Simulation summary

Task: estimate the transition-state theory on HSE06-D3(BJ)//r2SCAN+rVV10 result for the reaction O-H* + HfCp2Cl2 → O-Hf(C5H5)Cl2* + CpH (HfCp2Cl2 = dichlorobis(cyclopentadienyl)hafnium) at a full inhibitor layer of bis(dimethylamino)dimethylsilane (bound by SiMe2(NMe2)2 + H* → SiC4H12N* + C2H7N; 1.7 per nm²), less one molecule per cell, on non-crystalline HfO2 with 6.7 surface OH groups per square nanometer (1.19 nm² cell, gas at 10 Pa) (remark: not checked against measurements; from a constrained structure, not a true saddle; one patch of a glass that a learned potential made; with estimated vibrations).
Answer: log10 of the net rate per site in s⁻¹, ignoring competing reactions (150 °C) -16.8, log10 of the net rate per site in s⁻¹, ignoring competing reactions (250 °C) -11.4 and log10 of the net rate per site in s⁻¹, ignoring competing reactions (350 °C) -9.2

Q: What does transition-state theory on ωB97M-V//r2SCAN+rVV10 give for the reaction [C4H9O3P]H* + MoO2Cl2 → [C4H9O3P]MoO2Cl* + HCl at a full inhibitor layer of butylphosphonic acid (bound by BuPO3H2 + OH* → PC4H10O3* + H2O; 3.4 per nm²) on amorphous TiO2 with 4.1 OH per nm² (1.46 nm² cell, gas at 10 Pa) (remark: not checked against measurements; a chelated product may be lower; from a constrained structure, not a true saddle; one patch of a glass that a learned potential made; the products lie above the transition state; the separated products may be too high; with estimated vibrations)?
A: The log10 of the net rate per site in s⁻¹, ignoring competing reactions (250 °C) is -1.3, the log10 of the net rate per site in s⁻¹, ignoring competing reactions (400 °C) is -0.5 and the log10 of the net rate per site in s⁻¹, ignoring competing reactions (550 °C) is -0.1.

Task: estimate the transition-state theory on ωB97M-V//r2SCAN+rVV10 result for the reaction [C6H4N3]* + HfCp(NMe2)3 → NMe2* + [C6H4N3]Hf(C5H5)(NMe2)2 (HfCp(NMe2)3 = (cyclopentadienyl)tris(dimethylamido)hafnium) at a full inhibitor layer of benzotriazole (bound by benzotriazole + OH* → C6H4N3* + H2O; 2.1 per nm²), less one molecule per cell, on amorphous SiO2 with 4.1 OH per nm² (1.45 nm² cell, gas at 10 Pa) (remark: not checked against measurements; an unconfirmed saddle; one patch of a glass that a learned potential made; the reference layer relaxed to a lower form; the slab has a lower form; with estimated vibrations).
Answer: log10 of the net rate per site in s⁻¹, ignoring competing reactions (150 °C) -0.1, log10 of the net rate per site in s⁻¹, ignoring competing reactions (250 °C) -1.1 and log10 of the net rate per site in s⁻¹, ignoring competing reactions (350 °C) -1.7

Task: estimate the transition-state theory on optB88-vdW//r2SCAN+rVV10 result for the reaction Ru(PhEt)(Et-chd) → Ru(PhEt)* + Et-chd* (Ru(PhEt)(Et-chd) = (1-ethyl-1,4-cyclohexadiene)(ethylbenzene)ruthenium) on TiN (100), bare (1.16 nm² cell, gas at 10 Pa) (remark: r2SCAN+rVV10 missed its lab check on sticking probabilities; a by-product's leaving isn't counted; a lower path may exist; a lower, reacted state exists; crowded by its periodic images; other bonds change too; the saddle may be that of another motion).
Answer: log10 of the net rate per site in s⁻¹, ignoring competing reactions (150 °C) -2.4, log10 of the net rate per site in s⁻¹, ignoring competing reactions (250 °C) -1.5, log10 of the net rate per site in s⁻¹, ignoring competing reactions (350 °C) -1.5 and log10 of the net rate per site in s⁻¹, ignoring competing reactions (450 °C) -1.4

Q: What does transition-state theory on optB88-vdW//r2SCAN+rVV10 give for the reaction [C4H7O2]* + MoO2Cl2 → Cl* + [C4H7O2]MoO2Cl* at a full inhibitor layer of butanoic acid (bound by nPrCOOH + OH* → C4H7O2* + H2O; 4.5 per nm²) on amorphous Al2O3 with 7.2 OH per nm² (1.11 nm² cell, gas at 10 Pa) (remark: not checked against measurements; an unconfirmed saddle; in the adsorbed product the ligand only bridges to the surface; one patch of a glass that a learned potential made; the product can fall back, so it assumes a further step that takes 1 s; the slab has a lower form; with estimated vibrations)?
A: The log10 of the net rate per site in s⁻¹, ignoring competing reactions (250 °C) is -18.3, the log10 of the net rate per site in s⁻¹, ignoring competing reactions (400 °C) is -17.2 and the log10 of the net rate per site in s⁻¹, ignoring competing reactions (550 °C) is -16.5.

Q: What does transition-state theory on optB88-vdW//r2SCAN+rVV10 give for the reaction Mo(cht)(CO)3 → Mo(cht)(CO)2* + CO* (Mo(cht)(CO)3 = tricarbonyl(cycloheptatriene)molybdenum) on pristine Cu(111) (0.88 nm² cell, gas at 10 Pa) (remark: r2SCAN+rVV10 missed its lab check on sticking probabilities; a higher saddle may lie on the way; the adsorbed molecule has a nearly broken bond; the product can fall back, so it assumes a further step that takes 1 s)?
A: The log10 of the net rate per site in s⁻¹, ignoring competing reactions (150 °C) is 2.1, the log10 of the net rate per site in s⁻¹, ignoring competing reactions (250 °C) is -1.0, the log10 of the net rate per site in s⁻¹, ignoring competing reactions (350 °C) is -3.1 and the log10 of the net rate per site in s⁻¹, ignoring competing reactions (450 °C) is -4.6.

Q: What does transition-state theory on ωB97M-V//r2SCAN+rVV10 give for the reaction Hf(NO3)4 → Hf(NO3)3* + NO3* on a-WO3 with 4.1 OH/nm² (W native oxide model) (1.46 nm² cell, gas at 10 Pa) (remark: r2SCAN+rVV10 missed its lab check on sticking probabilities; one patch of a glass that a learned potential made; the product can fall back, so it assumes a further step that takes 1 s; the saddle covers only part of the step; with estimated vibrations)?
A: The log10 of the net rate per site in s⁻¹, ignoring competing reactions (150 °C) is -3.0, the log10 of the net rate per site in s⁻¹, ignoring competing reactions (250 °C) is -4.6, the log10 of the net rate per site in s⁻¹, ignoring competing reactions (350 °C) is -6.2 and the log10 of the net rate per site in s⁻¹, ignoring competing reactions (450 °C) is -7.3.

Q: What does transition-state theory on rev-vdW-DF2//r2SCAN+rVV10 give for the reaction [C6H6N]* + MoCl5 → Cl* + [C6H6N]MoCl4 at a full inhibitor layer of aniline (bound by aniline + OH* → C6H6N* + H2O; 4.2 per nm²), less one molecule per cell, on Cu2O(100) with 5.6 bridging OH/nm² (model of native copper oxide) (1.43 nm² cell, gas at 10 Pa) (remark: not checked against measurements; a structure isn't fully relaxed; from a constrained structure, not a true saddle; the adsorbed precursor is ionized, so this holds only at about one per cell; with estimated vibrations)?
A: The log10 of the net rate per site in s⁻¹, ignoring competing reactions (250 °C) is -3.3, the log10 of the net rate per site in s⁻¹, ignoring competing reactions (400 °C) is -2.4 and the log10 of the net rate per site in s⁻¹, ignoring competing reactions (550 °C) is -2.0.

Task: estimate the transition-state theory on rev-vdW-DF2//r2SCAN+rVV10 result for the reaction Mo(cht)(CO)3 → Mo(cht)(CO)2* + CO* (Mo(cht)(CO)3 = tricarbonyl(cycloheptatriene)molybdenum) at a full inhibitor layer of acetylacetone (enol) (bound by Hacac → C5H7O2* + ½ H2; 2.7 per nm²) on pristine W(110) (1.48 nm² cell, gas at 10 Pa) (remark: not checked against measurements; from a constrained structure, not a true saddle; other bonds change too; the top may be a constrained point on the way into the layer; with estimated vibrations).
Answer: log10 of the net rate per site in s⁻¹, ignoring competing reactions (150 °C) -22.0, log10 of the net rate per site in s⁻¹, ignoring competing reactions (250 °C) -18.7 and log10 of the net rate per site in s⁻¹, ignoring competing reactions (350 °C) -16.4

Q: What does transition-state theory on optB88-vdW//r2SCAN+rVV10 give for the reaction Ta(NMe2)5 → TaC8H23N4* + C2H6N* + H* (in which further bonds part too; Ta(NMe2)5 = pentakis(dimethylamido)tantalum) on pristine Mo(110) (1.12 nm² cell, gas at 10 Pa) (remark: r2SCAN+rVV10 missed its lab check on sticking probabilities; a lower path may exist; other bonds change too; the adsorbed molecule has a nearly broken bond)?
A: The log10 of the net rate per site in s⁻¹, ignoring competing reactions (150 °C) is 4.1, the log10 of the net rate per site in s⁻¹, ignoring competing reactions (250 °C) is 4.1, the log10 of the net rate per site in s⁻¹, ignoring competing reactions (350 °C) is 4.0 and the log10 of the net rate per site in s⁻¹, ignoring competing reactions (450 °C) is 4.0.

Task: estimate the transition-state theory on r2SCAN+rVV10 result for the reaction O-H* + HfCl4 → O-HfCl3* + HCl at a full inhibitor layer of butanethiol (bound by BuSH + OH* → C4H9S* + H2O; 3.1 per nm²), less one molecule per cell, on non-crystalline Ta2O5 with 4.7 surface OH groups per square nanometer (1.27 nm² cell, gas at 10 Pa) (remark: not checked against measurements; an unconfirmed saddle; one patch of a glass that a learned potential made; the separated products may be too high; the slab has a lower form; with estimated vibrations).
Answer: log10 of the net rate per site in s⁻¹, ignoring competing reactions (150 °C) 2.9, log10 of the net rate per site in s⁻¹, ignoring competing reactions (250 °C) 4.1 and log10 of the net rate per site in s⁻¹, ignoring competing reactions (350 °C) 4.1

Q: What does transition-state theory on r2SCAN+rVV10 give for the reaction Si-H* + SiMe3(NMe2) → Si-SiMe3* + HNMe2 (SiMe3(NMe2) = (dimethylamino)trimethylsilane) on NH2/H-terminated Si(100)-(2×1) (one of each per dimer, all NH2 on the same side of the dimer row) (1.18 nm² cell, gas at 10 Pa) (remark: this method missed its lab check on sticking probabilities; a higher saddle may lie on the way; the saddle covers only part of the step; with estimated vibrations)?
A: The log10 of the net rate per site in s⁻¹, ignoring competing reactions (150 °C) is -15.5, the log10 of the net rate per site in s⁻¹, ignoring competing reactions (250 °C) is -13.2, the log10 of the net rate per site in s⁻¹, ignoring competing reactions (350 °C) is -11.6 and the log10 of the net rate per site in s⁻¹, ignoring competing reactions (450 °C) is -10.5.

Task: estimate the transition-state theory on rev-vdW-DF2//r2SCAN+rVV10 result for the reaction HfCp2Cl2 → Hf(C5H5)2Cl* + Cl* (HfCp2Cl2 = dichlorobis(cyclopentadienyl)hafnium) on clean TiSi2(001) with the C54 structure (1.57 nm² cell, gas at 10 Pa) (remark: this method missed its lab check on sticking probabilities; the adsorbed molecule has a nearly broken bond; the product can fall back, so it assumes a further step that takes 1 s; the slab has a lower form; with estimated vibrations).
Answer: log10 of the net rate per site in s⁻¹, ignoring competing reactions (150 °C) -6.6, log10 of the net rate per site in s⁻¹, ignoring competing reactions (250 °C) -5.4, log10 of the net rate per site in s⁻¹, ignoring competing reactions (350 °C) -4.6 and log10 of the net rate per site in s⁻¹, ignoring competing reactions (450 °C) -4.0

Q: What does transition-state theory on ωB97M-V//r2SCAN+rVV10 give for the reaction N-H* + MoOF4 → N-MoOF3* + HF on AlN(0001) fully covered by NH2 and NH3 in a 3:1 ratio, one per top Al site (1.00 nm² cell, gas at 10 Pa) (remark: r2SCAN+rVV10 missed its lab check on sticking probabilities; an unconfirmed saddle; includes a surface proton's move; other bonds change too; the polar slab has an unscreened field; the saddle may be that of another motion; with estimated vibrations)?
A: The log10 of the net rate per site in s⁻¹, ignoring competing reactions (150 °C) is 0.3, the log10 of the net rate per site in s⁻¹, ignoring competing reactions (250 °C) is 0.2, the log10 of the net rate per site in s⁻¹, ignoring competing reactions (350 °C) is 0.2 and the log10 of the net rate per site in s⁻¹, ignoring competing reactions (450 °C) is 0.3.

Q: What does transition-state theory on rev-vdW-DF2//r2SCAN+rVV10 give for the reaction B2H6 → B2H6* (in which its B-H bond parts) on a-Si3N4 slab terminated by NH2 (4.3 nm⁻²) and NH (4.3 nm⁻²) (1.16 nm² cell, gas at 10 Pa) (remark: this method missed its lab check on sticking probabilities; its edge-sharing tetrahedra may be unusually reactive; one patch of a glass that a learned potential made; other bonds change too; the product can fall back, so it assumes a further step that takes 1 s; the slab has a lower form)?
A: The log10 of the net rate per site in s⁻¹, ignoring competing reactions (150 °C) is -1.9, the log10 of the net rate per site in s⁻¹, ignoring competing reactions (250 °C) is -3.8, the log10 of the net rate per site in s⁻¹, ignoring competing reactions (350 °C) is -5.1 and the log10 of the net rate per site in s⁻¹, ignoring competing reactions (450 °C) is -6.1.

Task: estimate the transition-state theory on rev-vdW-DF2//r2SCAN+rVV10 result for the reaction Ru(tmm)(CO)3 → Ru(tmm)(CO)3* (between the inhibitors; Ru(tmm)(CO)3 = tricarbonyl(trimethylenemethane)ruthenium) at a full inhibitor layer of thiophene (bound by thiophene → C4H4S*; 2.5 per nm²), less one molecule per cell, on pristine Ru(0001) (1.57 nm² cell, gas at 10 Pa) (remark: not checked against measurements; from a constrained structure, not a true saddle; the product can fall back, so it assumes a further step that takes 1 s; the top may be a constrained point on the way into the layer; with estimated vibrations).
Answer: log10 of the net rate per site in s⁻¹, ignoring competing reactions (150 °C) 2.5, log10 of the net rate per site in s⁻¹, ignoring competing reactions (250 °C) -0.1 and log10 of the net rate per site in s⁻¹, ignoring competing reactions (350 °C) -2.3